Computed values

formula & space group & theory & remark & result & expt. \\
\hline
Os2NaO2Br6 & Immm & optB86b-vdW & - & average volume per atom 23.1 Å^3/atom & - \\
GaAgSiSe4 & I-4 & DFT-r2SCAN & - & ρ_calc 4.85 g/cm3; signed distance to the hull of all other phases (positive above) 2 meV atom⁻¹; cohesive energy per atom 3.46 eV/atom & GaAgSiSe4 (orthorhombic): density 5.003 g/cm³ (180 K, calculated from X-ray cell) \\
MoNb2Ge & P4_2/mmc & DFT-r2SCAN & - & average volume per atom 16.3 Å^3/atom & - \\
KNH2 & P2_1/m & r2SCAN+rVV10 & - & ρ_calc 1.80 g/cm3; signed distance to the hull of all other phases (positive above) -104 meV atom⁻¹; cohesive energy per atom 3.05 eV/atom & density 1.62 g/cm³ \\
ScZnCsS3 & Cmcm & DFT-HSE06 & - & calculated electronic band gap 3.18 eV & - \\
GaZrHf & P6_3/mmc & a learned potential, on a structure that the potential relaxed and DFT didn't & - & volume of the MLFF-optimized structure without DFT optimization 19.55 Å^3/atom; MLIP formation energy (MLIP-relaxed structure, no DFT relaxation) -0.423 eV/atom; machine-learned force field energy above the hull of competing phases (MLFF-optimised geometry, not optimised by DFT) 57 meV atom⁻¹ & - \\
Tl2BaNa3 & P6/mmm & DFT-PBEsol & - & average volume per atom 32.5 Å^3/atom & - \\
Ca2P2O7 & C2/m & DFT-HSE06 & without LO-TO splitting & highest Γ-point phonon frequency 1120 cm^-1 & - \\